Computed values

Q: What does DFT-PBEsol give for Al3 Ga1 Sb4 (P4̄3m) (+2% biaxial strain in the (001) plane, other dimensions held)?
A: The calculated band gap is 0.3 eV.